First-principles data

tetragonal Pt4ZrHfMg2 (P4/mmm) | PET-MAD-S 1.6 (machine-learned potential) | volume 17.2 A^3/atom